Simulation summary

With r2SCAN, we obtain for an O atom (bonded to 1 In, 1 Ga and 1 Zn; to 1 In and 2 Ga without the defect; 1.50 Å from the defect) at interstitial H (charge -1; as a hydroxyl; nearest metals Ga at 2.2 Å, Ga at 2.5 Å, Ga at 2.7 Å, Zn at 2.8 Å and In at 3.0 Å) in a-InGaZnO$_{4}$ (remark: not checked against measurements; a learned potential made the glass; metals trap two of the electrons, and in HSE06 such forms are almost never as stable as charge +1; includes a lasting rearrangement of the glass; without the cell's charged background, about 0.2 eV higher per unit of positive charge; with the core hole its sign may differ) an initial-state O 1s core-level binding energy shift relative to the O average in the defect-free film of -0.84 eV and a ΔE$_{B}$(O 1s, initial state) with respect to the same site in the defect-free cell of -0.68 eV.